Computed values

Q: What does HSE06-D3(BJ)//r2SCAN+rVV10 with a CCSD(T) cluster correction give for the etch step (*Ge)2(*GeH)GeH + Br(g) → (*Ge)2(*GeH)Ge• + HBr(g) (Br• taking H) on Ge(100)-(2×1):H with one H per dimer atom (1.28 nm² slab model) (remark: not checked against measurements; the path is probably at a poor site)?
A: The desorption energy of the gas-phase product is 0.22 eV.

Q: What does PBEsol give for the band of the symmetric C-H stretch of CH3 bonded to Al (3 modes per cell) at the reacting site after the step O-SiMe3* + [AlMe2(OiPr)]2 → O-Al2Me3(OiPr)2* + SiMe4 (earlier: SiMe3(NMe2) binds at O-H and loses NMe2 as HNMe2) on α-cristobalite SiO2(101) with 4.9 single silanols per nm² (1.6 nm² cell) (remark: not checked against measurements; the product may have lower forms; rough, from few k-points)?
A: The total in-plane IR intensity per cell (both components added) is 34 km/mol.

Q: What does PBEsol ΔSCF on r2SCAN+rVV10 geometries give for a C atom (in C5H7O2; bonded to H and 2 C) of reacted acetylacetone (enol) (split into C5H7O2 (on Ga) and H (on O)) on β-phase Ga2O3 (010) facet with a hydroxyl layer of 5.8 terminally bound and 5.8 bridge-bonded OH per nm² (surface concentration Γ = 0.73 nm⁻²) (remark: its lab check passed, but had no case like this; other products may be lower)?
A: The BE(C 1s) relative to E_vac of the surface prior to adsorption (single-line experimental calibration) is 289.48 eV.

Task: estimate the DD-PBE0 on HSE06 geometries result for the Si-Zr pair (Si_Hf–Zr_Hf) in ferroelectric orthorhombic HfO2 (charge -1, spin 1/2, about C1 symmetry, nucleus: O with 1 Si at 1.68 Å and 2 Hf at 2.17 to 2.22 Å, 1.68 Å from the atom with the most spin) (remark: the electron may be partly the host's own).
Answer: isotropic ¹⁷O hyperfine constant A_iso -67.2 MHz, anisotropic ¹⁷O hyperfine coupling constant b (A∥ = a + 2b) -10.6 MHz and site spin magnetisation (Voronoi-cell integration) 0.066 electrons

Task: estimate the harmonic transition-state theory on rev-vdW-DF2 result for the surface reaction N$_2$H$_4$(ads) → 2 NH$_2$(ads) on Mo(321) with 2.4 preadsorbed Cp ligands per nm² (supercell area of 1.67 nm²) (remark: this method missed its lab check on clean surfaces' barriers; the layer has a lower arrangement that the search missed).
Answer: 200 °C forward rate constant, log10(k/s⁻¹) 10.1, 300 °C forward rate constant, log10(k/s⁻¹) 10.6 and 400 °C forward rate constant, log10(k/s⁻¹) 11.1

Task: estimate the DD-PBE0 on HSE06 geometries result for the F-Sc pair (F_O–Sc_Mg) in periclase (MgO) (charge +1, spin 1/2, about C2v symmetry, nucleus: Sc with 5 O at 2.12 to 2.20 Å and 1 F at 2.26 Å, part of the defect and with the most spin).
Answer: site spin magnetisation (Voronoi-cell integration) 0.765 electrons

Task: estimate the HSE06 result for an O vacancy with added S near the interface of amorphous HfO2 on amorphous In2O3 (2.4 Å into the amorphous In2O3 from interface 1) (remark: one site in one model; the passivant doesn't stay bonded at the defect).
Answer: net spin polarization N↑ − N↓ in charge state +5 1 Bohr magnetons, shortest bond length of the S atom, to O, charge state +5 1.495 Å, IAO charge on the sulfur atom (q = +5) 1.31 e and highest Hirshfeld atomic spin density, on S, q = +5 0.48 Bohr magnetons

Q: What does PBEsol on rescaled r2SCAN geometries give for the Mo-F complex (substitutional Mo and off-center substitutional F on two Ru sites) in hexagonal Ru (space group P63/mmc) (96-site cell, d_pair = 3.20 Å, site-to-site distance 2.65 Å, no host neighbors in common, CN(F–Ru) = 3) (remark: the same calculation in r2SCAN missed its lab check on indium's pairs in Cu and Ag; may include binding to the vacancy beside F; the interaction reaches far, so further shells and periodic images may matter)?
A: The binding energy (positive for attraction) is 0.013 eV.

Task: estimate the rev-vdW-DF2 result for the reaction HI* → H* + I* on Si-terminated PtSi(011) (axes b < a < c) precovered with 6.3 I per nm² (lateral cell area: 1.58 nm²) (remark: not checked against measurements; the surface itself rearranges).
Answer: ΔE_rxn (species adsorbed separately) 0.02 eV

Q: What does r²SCAN give for heavily antimony-doped ZnTe (F-43m, 1.1×10²¹ dopant atoms/cm³ on 6.25% of the tellurium sites) (neutral dopants in a periodic supercell, lattice constants fixed at the undoped r2SCAN+rVV10 values, without SOC) (remark: the same calculation in HSE06 missed its lab check)?
A: The theoretical bandgap shift upon doping, measured between the host-like band edges is -0.112 eV.

Q: What does B3LYP-D4/C-PCM with no outer waters give for aqueous [Mn(C2H3O2)2(H2O)3] (distorted octahedral, sextet, ligand bound by 3 carboxyl O; ligand, in any protonation state: acetate)?
A: The internuclear distance between the most positively charged H and the O bonded to it is 0.971 Å, the E_ZPE is 452.1 kJ/mol and the coordination number of Mn is 6.

Q: What does HSE06 give for the Hf-Hf pair (Hf_Al–Hf_Al) in α-Al2O3 (charge -1, spin 1/2, about Ci symmetry, nucleus: Al with 6 O at 1.83 to 1.99 Å, 3.23 Å from the atom with the most spin, mean of 2 alike) (remark: the isotropic part lacks core polarization)?
A: The smallest-magnitude principal component of A(²⁷Al) is 19.6 MHz, the intermediate-magnitude principal value of the ²⁷Al hyperfine tensor is 19.9 MHz and the principal ²⁷Al hyperfine coupling of largest magnitude is 21.1 MHz.

Q: What does RPBE//rev-vdW-DF2 give for the formation of Ni(CH2CHCH2)(CH2CHCH)* and H* from Ni(CH2CHCH2)2* on the Al/Ni-terminated NiAl(110) slab with CH3CH(CH2)CH3 preadsorbed at a surface density of 2.1 nm⁻² (lateral cell area: 0.94 nm²) (remark: the reactant is unbound in this method, so this means little)?
A: The activation energy from the adsorbed reactant is 0.26 eV.

Q: What does optB88-vdW//rev-vdW-DF2 give for *CH3C(CH)O → *CH3CCH + *O over Ir(100) (remark: the same calculation in rev-vdW-DF2 missed its lab check)?
A: The activation energy from the adsorbed reactant is 0.95 eV.

Q: What does PBEsol ΔSCF on r2SCAN geometries give for the Sc-H pair (Sc_Hf–H_i) in HfZrO4 (space group Pc) (polar orthorhombic phase, Hf and Zr in alternate (001) planes, charge -2, atom: Sc with 7 O at 2.13 to 2.41 Å, part of the defect) (remark: such values missed their lab check, which had only other elements)?
A: The ΔEB(Sc 2p) relative to Sc_Hf (q = -1) is 0.03 eV.

Task: estimate the HSE06 on r2SCAN geometries result for a Ga atom (bonded to 4 O; to 5 O without the defect; 2.58 Å from the defect) at an O vacancy (charge 0; the missing O was bonded to 1 In and 2 Ga; nearest metals Ga at 1.2 Å, In at 2.2 Å, Ga at 2.6 Å, Ga at 2.8 Å and Ga at 3.5 Å) in amorphous In-Ga-O with In:Ga = 1:2 (remark: such values missed their lab check; a learned potential made the glass).
Answer: ⁷¹Ga quadrupole coupling C_Q (eQV_zz/h) 29.7 MHz

Task: estimate the r2SCAN on HSE06 geometries result for the Si-N pair (Si_Al–N_i) in w-AlN (charge +1, spin 1/2, about Cs symmetry, nucleus: Al with 4 N at 1.87 to 1.89 Å, 4.21 Å from the atom with the most spin, mean of 2 alike) (remark: the sign means little, as η is near 1).
Answer: e²qQ/h of ²⁷Al 1.03 MHz

Task: estimate the HSE06 result for a Ge-on-Si substitution paired with a vanadium-on-Si substitution in 4H-SiC (space group P63mc) (4H polytype, charge 0, spin 1/2, on the hexagonal site of Si and the quasi-cubic site of Si, about Cs symmetry, nucleus: Si with 4 C at 1.87 to 1.89 Å, 3.05 Å from the atom with the most spin, mean of 2 alike).
Answer: site spin magnetisation (Voronoi-cell integration) 0.007 electrons, integrated s spin density inside the atomic PAW sphere 0.003 electrons and site-projected net spin of p character (PAW sphere) 0.004 electrons

Q: What does HSE06 ΔSCF on r2SCAN+rVV10 geometries give for a C atom (in C6H16NSi; bonded to H, N and 2 C; one of 2 alike) of reacted SiH3(NiPr2) (split into C6H16NSi (on O) and H (on Zn)) on hydroxylated wurtzite ZnO(0001), with 5.6 bridging OH per nm² (coverage 0.92 per nm²) (remark: its lab check passed, but had no case like this; the slab has an unscreened polarization field; the slab's own field lowers the top's lines by roughly 0.2 eV against the substrate's; other products may be lower)?
A: The BE(C 1s) relative to E_vac of the surface prior to adsorption (single-line experimental calibration) is 289.47 eV.

Q: What does LAK on r2SCAN geometries give for an O atom (bonded to 3 In and 1 Ga; 3.06 Å from the defect) at an O vacancy (charge 0; the missing O was bonded to 2 In and 1 Ga; nearest metals In at 1.7 Å, In at 1.9 Å, Ga at 2.6 Å, Ga at 3.1 Å and Ga at 3.4 Å) in amorphous In-Ga-Zn-O (In:Ga:Zn = 3:2:1) (remark: such values missed their lab check; a learned potential made the glass)?
A: The ¹⁷O NMR quadrupolar coupling parameter C_Q is 3.52 MHz.

Q: What does HSE06 give for the W-vacancy pair (W_In–V_In) in monoclinic InGaZnO4 (space group P2/m) (Ga and Zn ordered in rows, charge -1, spin 1/2, on the In site with 6 O at a mean 2.19 Å and the In site with 6 O at a mean 2.19 Å, about C1 symmetry, nucleus: Ga with 5 O at 1.87 to 2.17 Å, 3.57 Å from the atom with the most spin) (remark: sensitive to the k-mesh; the isotropic part lacks core polarization)?
A: The gallium-69 hyperfine parameter along the principal axis of weakest coupling is 57.5 MHz, the ⁶⁹Ga A-tensor eigenvalue of intermediate magnitude is 57.7 MHz and the largest-magnitude principal value of the ⁶⁹Ga hyperfine tensor is 65.4 MHz.

Task: estimate the r²SCAN result for a Ga atom (bonded to 4 O; 3.89 Å from the defect) at interstitial H (charge +1; as a hydroxyl; nearest metals Zn at 2.4 Å, Zn at 2.5 Å, Ga at 2.6 Å, Zn at 2.7 Å and Ga at 3.4 Å) in amorphous Ga-Zn-O with Ga:Zn = 1:2 (remark: not checked against measurements; a learned potential made the glass; includes a lasting rearrangement of the glass; without the cell's charged background, about 0.2 eV higher per unit of positive charge; with the core hole its sign may differ).
Answer: Ga 1s binding energy shift without final-state effects, relative to the Ga average in the defect-free film -0.39 eV and Ga 1s binding energy shift in the initial-state approximation, relative to the same atom without the defect -0.02 eV

Q: What does r²SCAN give for an In-on-Ta substitution in tetragonal TiTaN2 (space group I41/amd) (atomically ordered alloy) (remark: not checked against measurements)?
A: The In impurity formation energy, referenced to bulk In and bulk Ta is 3.68 eV.

Task: estimate the RPBE//rev-vdW-DF2 result for CH3OH* dissociation to CH2OH* and H* on the Rh(211) surface with 1.7 preadsorbed EtCp ligands per nm² (lateral cell area: 1.78 nm²) (remark: the clean surface's cell may differ in width).
Answer: change in apparent activation energy relative to the clean surface, both measured from the gas phase 0.23 eV

Q: What does r2SCAN+rVV10 + harmonic transition-state theory on rescaled rev-vdW-DF2 geometries and vibrations give for inward diffusion of F at the Ru/Si-terminated CsCl-type RuSi(110) surface (the most weakly bound atom of an adsorbed layer of 9.6 F atoms/nm² (7 per cell), with the others left on the surface, from its most stable site on the surface to that up to 2.15 Å deep) (remark: not checked against measurements; metastable, as a structure with another adatom moved lies lower; the saddle leads to a state with a displaced host atom)?
A: The log₁₀ rate constant (s⁻¹) at 200 °C is -32.5, the log₁₀ rate constant (s⁻¹) at 300 °C is -24.6 and the log₁₀ rate constant (s⁻¹) at 400 °C is -19.1.

Q: What does r2SCAN on HSE06 geometries give for a vanadium-on-Si substitution in β-Si3N4 (charge -1, spin 1, about Cs symmetry, nucleus: N with 2 Si at 1.69 Å and 1 V at 1.94 Å, 1.94 Å from the atom with the most spin) (remark: the sign means little, as η is near 1)?
A: The e²Qq/h (¹⁴N) is -1.33 MHz.

Task: estimate the r²SCAN result for an O atom (bonded to 2 In and 2 Zn; 2.95 Å from the defect) at an O vacancy with two H 3.6 and 3.9 Å away (charge +2; as one H on metal and a hydroxyl; the missing O was bonded to 1 In and 3 Zn; the metals nearest to the vacant site are Zn at 1.7 Å, Zn at 2.2 Å, Zn at 2.2 Å, In at 2.5 Å and Zn at 3.0 Å) in amorphous In-Ga-Zn oxide (In:Ga:Zn = 2:1:3) (remark: not checked against measurements; a learned potential made the glass; without the cell's charged background, about 0.2 eV higher per unit of positive charge; with the core hole its sign may differ).
Answer: O 1s binding energy shift without final-state effects, relative to the O average in the defect-free film 0.11 eV and O 1s binding energy shift in the initial-state approximation, relative to the same atom without the defect 0.26 eV

Task: estimate the transition-state theory on r2SCAN+rVV10 result for one H2O molecule in amorphous SnO2 (at one cell's bottleneck, in a ring of 5 Sn and 5 O atoms, centred 0.96 Å from the nearest atom of the undisturbed glass, closest contact H to O 1.33 Å) (remark: not checked against measurements; a learned potential made the glass; bonds of the glass change; may hold only below about 10^3 Pa; for the intact gas, which may also react with the glass; the barrier is only a lower bound for its path; uncertain by an order of magnitude or more; a real film may be far more permeable).
Answer: log10(P in mol/m/s/Pa) for the given cell, dilute-gas regime, 25 °C -59.5

Q: What does rev-vdW-DF2 give for splitting of SiF2CH3* into co-products CH3* and SiF2* on the (111) face of platinum (remark: this method missed its lab check)?
A: The activation energy from the adsorbed reactant is 0.51 eV.

Q: What does vdW-DF2 give for ruthenocene (RuCp2) on the adsorbate-free Au(111) surface (adsorbed without dissociation, 0.86/nm²) (remark: the same calculation in r2SCAN+rVV10 missed its lab check; the real surface's reconstruction is left out)?
A: The Ead (negative values indicate attraction to the surface) is -0.52 eV.

Task: estimate the PBEsol ΔSCF on HSE06 geometries result for an Al atom (bonded to 3 O at 1.67 to 1.78 Å and 1 F at 1.76 Å; bonded to the added F; 1.2 Å into the amorphous Al2O3 from the interface) at an O vacancy with added 2 F (charge 0; 1.8 Å into the amorphous Al2O3 from the interface) in a stack of amorphous Al2O3 on amorphous SiO2 (remark: atoms' shifts narrowly missed their lab check; one small model of the interface; includes a wider rearrangement of the stack; the frozen core made Al's shifts 12% off in test molecules).
Answer: Al 2p chemical shift relative to the same atom in the absence of the defect 0.55 eV, initial-state component of the Al 2p CLS vs. the same atom in the defect-free cell 0.41 eV and final-state relaxation contribution to the Al 2p BE shift vs. the same atom with no defect 0.14 eV

Task: estimate the TASK on r2SCAN geometries result for heavily oxygen-doped BP (F-43m, 2.7×10²¹ dopant atoms/cm³ on 6.25% of the phosphorus sites) (neutral impurities periodically arranged on sites of 3m symmetry, undoped crystal's r2SCAN cell dimensions, no spin-orbit interaction) (remark: not checked against measurements).
Answer: doping-induced shift of the lowest sublevel of the split Ec (minority spin, ↓) -0.076 eV, spectral weight of the lowest minority-spin CBM-derived level 67 %, change in energy with doping of the next-to-lowest level split from the bottom of the conduction band, for minority spin 0.659 eV and minority-spin spectral weight of the second-lowest level of the split conduction band edge 26 %